DFT results

crystal, system, method, remark, ICOHP_avg(O–Al) for fcc-hollow O adatoms each bound to 3 Al [eV], mean ICOBI per O–Al bond for O adsorbed in an fcc hollow and coordinated to 3 Al
"initially bare Al(111), after adsorbing 14.5 O per nm²", 0.83 nm² cell, r²SCAN+rVV10, from a provisional projection, -5.57, 0.50